{"formula": "Ir(001) on Sr-ended SrZrO3(101) (orthorhombic perovskite structure)", "xc": "r2SCAN+rVV10 with HSE06 band edges", "Schottky barrier Φn [eV]": 1.96}
{"formula": "face-centered cubic Au (110) deposited on monoclinic HgCdO2 (11-1)", "xc": "r2SCAN+rVV10 with HSE06 band edges", "remark": "this method failed a lab check: a barrier's change between two metals on one substrate", "Schottky barrier Φn [eV]": 0.192, "Schottky barrier Φp [eV]": 1.66}
{"formula": "orthorhombic PtSi (100) deposited on cubic BaZrO3 (100)", "xc": "r2SCAN+rVV10 with HSE06 band edges", "remark": "this method failed a lab check: a barrier's change between two metals on one substrate", "Schottky barrier Φn [eV]": 1.25, "Schottky barrier Φp [eV]": 3.43}
{"formula": "face-centered cubic Au (110) deposited on wurtz-stannite Cu2MgSiSe4 (110), fit 3", "xc": "r2SCAN+rVV10 with HSE06 band edges", "remark": "this method failed a lab check: a barrier's change between two metals on one substrate", "Schottky barrier Φn [eV]": 1.19, "Schottky barrier Φp [eV]": 0.930}
{"formula": "trigonal Sb2Te (0001) deposited on rhombohedral RbPrSe2 (0001)", "xc": "r2SCAN+rVV10 with HSE06 band edges", "remark": "this method failed a lab check: a barrier's change between two metals on one substrate; 4f levels left out", "Schottky barrier Φn [eV]": 2.43, "Schottky barrier Φp [eV]": 0.0857}
{"formula": "Fm-3m ErAs(100) on Fm-3m ScN(100)", "xc": "r2SCAN+rVV10 with HSE06 band edges", "remark": "this method failed a lab check: a barrier's change between two metals on one substrate; 4f levels left out", "Schottky barrier Φn [eV]": 0.161, "Schottky barrier Φp [eV]": 0.763}
{"formula": "tetragonal NbP (101) deposited on cubic K2SnCl6 (111), fit 3", "xc": "r2SCAN+rVV10 with HSE06 band edges", "remark": "this method failed a lab check: a barrier's change between two metals on one substrate", "Schottky barrier Φn [eV]": 0.433, "Schottky barrier Φp [eV]": 3.26}
{"formula": "tetragonal MoO2 (100) deposited on orthorhombic perovskite BaTiO3 (100)", "xc": "r2SCAN+rVV10 with HSE06 band edges", "remark": "this method failed a lab check: a barrier's change between two metals on one substrate", "Schottky barrier Φn [eV]": 2.83, "Schottky barrier Φp [eV]": 0.684}
{"formula": "tetragonal NbPd3 (112) deposited on trigonal SiO2 (10-10)", "xc": "r2SCAN+rVV10 with HSE06 band edges", "remark": "this method failed a lab check: a barrier's change between two metals on one substrate", "Schottky barrier Φn [eV]": 3.80, "Schottky barrier Φp [eV]": 4.06}
{"formula": "tetragonal Hf2Si (101) deposited on B3 AlSb (110)", "xc": "r2SCAN+rVV10 with HSE06 band edges", "remark": "this method failed a lab check: a barrier's change between two metals on one substrate", "Schottky barrier Φn [eV]": 0.884, "Schottky barrier Φp [eV]": 0.671}
{"formula": "CoSi/Ga2AsP (001) interface", "xc": "r2SCAN with HSE06 band edges", "remark": "this method failed a lab check: a barrier's change between two contacts on one III–V crystal; this method failed a lab check: a barrier's change between two nitrides or other such compounds on Si or Ge", "Schottky barrier Φn [eV]": 1.08, "Schottky barrier Φp [eV]": 0.724}
{"formula": "cubic TaN (100) deposited on β-Zr2N2S (0001), fit 2", "xc": "r2SCAN+rVV10 with HSE06 band edges", "remark": "this method failed a lab check: a barrier's change between two metals on one substrate", "Schottky barrier Φn [eV]": -0.0934, "Schottky barrier Φp [eV]": 1.52}
{"formula": "Ti/AlGaSb2 (110) interface", "xc": "r2SCAN with HSE06 band edges", "remark": "this method failed a lab check: a barrier's change between two contacts on one III–V crystal; this method failed a lab check: a barrier's change between two nitrides or other such compounds on Si or Ge", "Schottky barrier Φn [eV]": 0.369, "Schottky barrier Φp [eV]": 0.479}
{"formula": "tetragonal Sn (101) deposited on hexagonal YSF (0001)", "xc": "r2SCAN+rVV10 with HSE06 band edges", "remark": "this method failed a lab check: a barrier's change between two metals on one substrate", "Schottky barrier Φn [eV]": 0.592, "Schottky barrier Φp [eV]": 2.94}
{"formula": "Pm-3m LaCd(110) on Pnma LaAsTe(001)", "xc": "r2SCAN+rVV10 with HSE06 band edges", "remark": "this method failed a lab check: a barrier's change between two metals on one substrate", "Schottky barrier Φn [eV]": -0.101, "Schottky barrier Φp [eV]": 0.556}
{"formula": "I41md NbAs(101) on F-43m InAs(110)", "xc": "r2SCAN+rVV10 with HSE06 band edges", "remark": "this method failed a lab check: a barrier's change between two metals on one substrate", "Schottky barrier Φn [eV]": -0.330, "Schottky barrier Φp [eV]": 0.621}